Computed values

At the r2SCAN with HSE06 band edges level, Gd on Pb's site in Pb4Zr3TiO12 (P1) (site 1a at 0 0 0) (remark: further charges may be stable) shows a FWHM at room temperature of the luminescence from hole capture by a centre of charge 0 of 0.61 eV.
At the r2SCAN with HSE06 band edges level, the Cd vacancy in monoclinic Ca9CdO10 (C2/m) (remark: further charges may be stable) shows an emission FWHM at room temperature for electron capture in charge state -1 of 0.55 eV.
According to r2SCAN with HSE06 band edges, C on As's site in BaMgAsF (P4/nmm) has a FWHM at room temperature of the luminescence from hole capture by a centre of charge -1 of 0.37 eV.
At the HSE06 level, F on S's site in 2H-MoS2 (P63/mmc) shows an emission FWHM at room temperature for electron capture in charge state +1 of 0.33 eV.
According to r2SCAN with HSE06 band edges, antisite Se on the In sublattice in tetragonal Cu2InBSe4 (I-4) has a FWHM at room temperature of the luminescence from hole capture by a centre of charge -1 of 0.30 eV.
According to r2SCAN with HSE06 band edges, Al at the Si position in ekanite (Ca2ThSi8O20) has an emission FWHM at room temperature for electron capture in charge state 0 of 0.78 eV.
At the r2SCAN+rVV10 with HSE06 band edges level, the O vacancy in tetragonal Sr4As2O (I4/mmm) (remark: further charges may be stable) shows a FWHM at room temperature of the luminescence from hole capture by a centre of charge 0 of 0.28 eV.
At the r2SCAN with HSE06 band edges level, N at the S position in monoclinic AuGaS2 (Cc) (Wyck. 4a, frac. coords. 0.26 0.17 0.77) (remark: further charges may be stable) shows an emission FWHM at room temperature for electron capture in charge state 0 of 0.34 eV.
At the r2SCAN+rVV10 with HSE06 band edges level, Fe on Mg's site in Mg2Ga2SeS4 (P-3m1) shows an emission FWHM at room temperature for electron capture in charge state +1 of 0.32 eV.
According to r2SCAN with HSE06 band edges, Dy at the Sr position in monoclinic double perovskite Sr2InNbO6 (remark: further charges may be stable) has a FWHM at room temperature of the luminescence from hole capture by a centre of charge 0 of 0.66 eV.
At the HSE06 level, Sc at the C position in 4H-silicon carbide (2b position, fractional coordinates 1/3, 2/3, 0.44) (remark: further charges may be stable) shows a FWHM at room temperature of the luminescence from hole capture by a centre of charge -1 of 0.42 eV.
At the r2SCAN with HSE06 band edges level, F at the O position in triclinic Li8Ta2O9 (P-1) (2i position, fractional coordinates 0.02, 0.35, 0.86) (remark: further charges may be stable) shows a FWHM at room temperature of the luminescence from hole capture by a centre of charge 0 of 0.78 eV.
According to r2SCAN with HSE06 band edges, O vacancy in MgSeO4 (Cmcm) (site 8f at 0 0.24 0.04) (remark: further charges may be stable) has an emission FWHM at room temperature for electron capture in charge state +1 of 0.72 eV.
According to r2SCAN with HSE06 band edges, P at the S position in rock salt magnesium sulfide has an emission FWHM at room temperature for electron capture in charge state 0 of 0.47 eV.
According to r2SCAN+rVV10 with HSE06 band edges, Co at the Sn position in hexagonal La3CuSnSe7 (P63) has an emission FWHM at room temperature for electron capture in charge state -1 of 0.29 eV.
According to HSE06, an interstitial Ti atom in zinc blende cadmium sulphide (F-43m) has a FWHM at room temperature of the luminescence from hole capture by a centre of charge +2 of 0.47 eV.